{"formula": "zinc-blende CdTe", "sg": "F-43m", "case": "As on Te's site, in its lowest form at each charge", "xc": "hybrid DFT (HSE06)", "remark": "not checked against measurements", "change in formation energy at a hydrostatic volume change of -1.5% (charge -1, Fermi level at the valence band top) [meV]": -60, "change in formation energy at a hydrostatic volume change of +1.5% (charge -1, Fermi level at the valence band top) [meV]": 56, "change in formation energy at -2% biaxial strain in the (001) plane (charge -1, Fermi level at the valence band top) [meV]": -111, "change in formation energy at +2% biaxial strain in the (001) plane (charge -1, Fermi level at the valence band top) [meV]": -38, "change in formation energy at -1% strain under uniaxial stress along [110] (charge -1, Fermi level at the valence band top) [meV]": -53, "change in formation energy at +1% strain under uniaxial stress along [110] (charge -1, Fermi level at the valence band top) [meV]": -10}
{"formula": "fluorinated rutile TiO2(110), with 5.2 terminal F and 5.2 bridging F per nm²", "case": "etch step *TiF + HF(g) → *TiF-F + H (on 1 O) (HF splitting its H-F bond), 1.15 nm² cell", "xc": "HSE06-D3(BJ)//r²SCAN+rVV10", "remark": "not checked against measurements; sensitive to the slab's thickness; the surface is metastable, as it has a lower form", "activation barrier (from the adsorbed state) [eV]": 1.37, "transition-state energy (relative to the separated reactants) [eV]": 1.13, "reverse barrier [eV]": 0.25, "overall barrier (largest rise from any state to a later one) [eV]": 1.37}
{"formula": "bare Rh(111) surface", "case": "ordered monolayer of the phosphonic acid C18H39O3P (R-PO(OH)2 → RPO3H* + ½ H2, R = octadecyl), 3.22 molecules per nm², 1 per cell", "xc": "optB88-vdW on rev-vdW-DF2 geometries", "remark": "not checked against measurements; noisy by about 0.05 eV", "work function of the uncoated surface [eV]": 5.46}
{"formula": "decomposition of adsorbed SiN(C(CH3)(NCH3))(CH3) to adsorbed Me-amd and an adsorbed silicon atom on Co(0001)", "case": "Me-amd: N,N'-dimethylacetamidinate", "xc": "harmonic transition-state theory on RPBE//rev-vdW-DF2", "log10 of the forward rate constant in s⁻¹ (200 °C)": 4.4, "log10 of the forward rate constant in s⁻¹ (300 °C)": 5.8, "log10 of the forward rate constant in s⁻¹ (400 °C)": 6.8, "log10 of the backward rate constant in s⁻¹ (300 °C, per site at unit coverages)": 11.0}
{"formula": "an O vacancy with added H near the interface of monoclinic HfO2(001) on amorphous SiO2", "case": "2.5 Å into the monoclinic HfO2 from interface 1", "xc": "DFT (r2SCAN)", "remark": "one site in one model; the passivant doesn't stay bonded at the defect; its depth differs with its charge; not checked against measurements", "binding energy (positive if bound) relative to a free H atom (charge +2 before and after) [eV]": 2.15, "binding energy (positive if bound) relative to a free H atom (Fermi level at the VBM of monoclinic HfO2) [eV]": 4.66}
{"formula": "bare AlN(10-10) surface", "case": "Hf atom (in C9H17HfN2; bonded to 2 N and 5 C, and to 2 N of the surface) of reacted HfCp(NMe2)3 (split into C9H17HfN2 (on Al and N) and C2H6N (on Al)), coverage 0.59 per nm²", "xc": "PBEsol ΔSCF on r²SCAN+rVV10 geometries", "remark": "its lab check passed, but had no case like this; its calibration, in a metal, may not carry over; other products may be lower; less sure, as electrons probably drifted into a level that the hole pulls down; less sure for a transition metal in a compound", "core-level Hf 4f7/2 binding energy (from the vacuum level of the adsorbate-free surface, calibrated to one measured line) [eV]": 21.32}
{"formula": "Co interstitial in a-AlN", "case": "charge +1, mean over cells", "xc": "DFT (r2SCAN)", "remark": "a learned potential made the glass; a saddle is unconfirmed", "Bader charge of Co (at the transition state of migration) [e]": 0.23, "net spin moment (at the transition state of migration) [μB]": 2, "distance from Co to its nearest atom (at the transition state of migration) [Å]": 1.87, "strain energy of the glass (at the transition state of migration) [eV]": 2.20}
{"formula": "hydroxylated wurtzite-phase ZnO(0001) surface, with 5.6 bridging OH per nm²", "case": "reaction O-H* + O-ZnMe* → (O)2Zn* + CH4 (later ligand exchange; following O-H* + ZnMe2 → O-ZnMe* + CH4; the grafted Zn is bonded to one O and one OH of the surface), 1.08 nm² cell", "xc": "HSE06-D3(BJ)//r²SCAN+rVV10", "remark": "not checked against measurements; may be largely strain; the polar slab has an unscreened field", "reaction energy (to the separated products) [eV]": 1.14, "reaction energy (to the adsorbed products, before desorption) [eV]": 0.98, "desorption energy of the gaseous product [eV]": 0.16}